Computed values

CdAlCl$_4$ (C2/m) was studied in r2SCAN+rVV10, where its formation energy from the elements equals -1.55 eV per atom.
Within HSE06 with spin-orbit coupling, Na$_3$AsSe$_4$ (I$\bar{4}$3m) is found to have a minimum direct gap minus fundamental gap from HSE06 with spin-orbit coupling of 0.00 eV and a HSE06 band gap reduction due to spin-orbit coupling of 0.06 eV.
CsAg (Pm$\bar{3}$m) was studied in r2SCAN, where its magnetization M equals 0.00 Bohr magnetons per atom.
Within r2SCAN, averaged at 300 K, TlCuMnS2 (I-4m2) is found to have an average effective mass of holes of 1.63 m_e.
Heusler Rh$_2$TiSn was studied in r2SCAN (remark: the magnetic order is undecided), where its maximum local magnetic moment equals 0.35 μ_B, its spontaneous magnetization equals 0.18 T, its magnitude of the spin polarization at the Fermi level equals 2 % and its E(lowest non-FM order) − E(FM) equals 2.9 meV per magnetic atom.
BiAlCl$_6$ (P2$_1$/c) was studied in HSE06, where its calculated min. direct gap equals 5.04 eV.
CsHgBi (P6$_3$/mmc) was studied in r2SCAN+rVV10, where its V/N equals 41.8 Å³ per atom.
Tl2WO4 (P-3m1) was studied in a calculation of effective masses (r2SCAN on HSE06's structure, without spin-orbit coupling), where its average effective mass of holes equals 2.49 m_e, its electron density-of-states effective mass equals 3.56 m_e, its m*$_e$ along the lightest axis equals 1.01 m_e, its heaviest principal electron mass equals 1.45 m_e, its vertical energy gap from the conduction band edge to the next band up equals 0.39 eV and its DOS effective mass m$_d$* for holes equals 6.93 m_e.
3R-CuRhO$_2$ was studied in r2SCAN, where its pressure derivative of the average refractive index (dn/dP) equals -0.37 10⁻³ per GPa, its largest stress-optical coefficient equals 22.85 per TPa, its maximum acousto-optic figure of merit M$_2$ for longitudinal waves equals 9.36 10⁻¹⁵ s³/kg and its maximum Brillouin figure of merit n⁷p²/(ρv) equals 347.9 10⁻⁹ m² s/kg.
CsHfOF$_3$ (P$\bar{6}$2m) was studied in r2SCAN+rVV10, where its V/N equals 18.6 Å³ per atom.
NaBe2As2 (P-3m1) was studied in anisotropic Eliashberg theory in PBEsol, where its anisotropic Eliashberg T$_c$ equals 1.5 K.
CuGaTe$_2$ (C222) was studied in r2SCAN, where its V/N equals 27.3 Å³ per atom.